First-principles data

tetragonal zirconia, +3% [001]/[100] shear strain by PBE (remark: doubtful) → hole conductivity effective mass (directional harmonic mean) 1.579 m_0